tetragonal AgCd₂AlTe₄ [I4̄2m], biaxially strained by +1.5% in the (001) plane | PET-OMAD-S (machine-learned potential) | E_strain 1.913 meV/atom | average in-plane stress (σ_xx + σ_yy)/2 (tensile > 0) 0.613 GPa